Computed values

| Formula | Symmetry | Functional | Result |
|---|---|---|---|
| BiOS | I4/mmm | optB86b-vdW | ρ 7.53 g/cm^3; signed distance to the hull of all other phases (positive above) 40 meV/atom |
| DyFe4Al8 | I4/mmm | DFT (r2SCAN) | ρ 5.29 g/cm^3; signed distance to the hull of all other phases (positive above) -28 meV/atom; DOS at EF 0.47 per eV per atom |